Simulation summary

| Formula | Theory | Result |
|---|---|---|
| As in a void of the film (site 3, with 1 Ti and 6 Si as neighbours) at a contact of amorphous Ti0.50Si0.50 on Si, wide sample 2 | HSE06+SOC | energy change on segregation from the bulk -1.13 eV; ΔSBH for electrons -0.0357 eV |
| Ga substituting for Si on the film side of the interface between Si and amorphous Ti0.50Si0.50 (sample 2, site 5, coordinated by 6 Ti and 3 Si) | r²SCAN (our DFT code, on VASP's structure) | energy change on segregation from the bulk -0.338 eV; ΔSBH for electrons 0.00303 eV |
| substitutional Ga on Ge site 4 (3 Ti, 2 Ge and 2 Si neighbors) in the amorphous Ti0.33(Si,Ge)0.67 contact film on Si0.5Ge0.5 (sample 3) | r²SCAN (VASP, relaxed) | energy change on segregation from the bulk -0.675 eV; ΔSBH for electrons 0.0943 eV; dopant-induced volume change ΔV 3.04 Å3 |
| In dopant occupying Si site 4 in plane 2 of an amorphous Ti0.50Si0.50 contact to Si (1 Ti and 4 Si nearest neighbors, sample 4) | HSE06+SOC | energy change on segregation from the bulk -1.25 eV; ΔSBH for electrons 0.251 eV |
| substitutional As on Ge site 24 (7 Ti neighbors) in the amorphous Ti0.50(Si,Ge)0.50 contact layer on Si0.5Ge0.5 (wide sample 6) | r²SCAN (VASP, relaxed) | energy change on segregation from the bulk -1.39 eV; ΔSBH for electrons -0.0171 eV; dopant-induced volume change ΔV 0.586 Å3 |
| boron impurity occupying silicon site 1 in plane 5, surrounded by 4 Si, at an amorphous Ti0.50Si0.50 contact on silicon (sample 1) | r²SCAN (VASP, relaxed, k points: 6) | energy change on segregation from the bulk -0.553 eV; ΔSBH for electrons 0.859 eV; dopant-induced volume change ΔV -11.2 Å3 |